Calculated properties

NbPt (Pmma) by SevenNet-0 (machine-learned potential) (remark: without LO-TO splitting) → highest optical phonon frequency at Γ 185 cm⁻¹
Heusler HfPd2Sn (Fm-3m) by DFT-r2SCAN → formation energy from the elements -0.7 eV per atom
Mg2Pb4S3Se3 (Cm, #8) by HISS → calculated smallest direct gap 1.400 eV, harmonic mean of the directional hole effective masses 0.411 mₑ
Ba2ZrGeO6 (Fm-3m, #225), cell parameters taken from Ba2ZrSnO6 by DFT (LDA) → calculated band-gap energy 2.7 eV